Calculated properties

| formula | functional | remark | hopping rate per path for step descent at 25 °C [s⁻¹] | hopping rate per path for step descent at 100 °C [s⁻¹] | hopping rate per path for step descent at 250 °C [s⁻¹] | hopping rate per path for step descent at 400 °C [s⁻¹] |
|---|---|---|---|---|---|---|
| one adsorbed Mo atom at a step along the close-packed direction of Mo(110) with an alternating Mo–Sn edge | transition-state theory on PBEsol with r2SCAN+rVV10's prefactor | the same calculation in r2SCAN+rVV10 missed its lab check on barriers; the adatom is metastable, as it's lower once it enters or rearranges the surface; the added element's arrangement is assumed | 3.1e-26 | 1.5e-18 | 8.5e-10 | 6.1e-05 |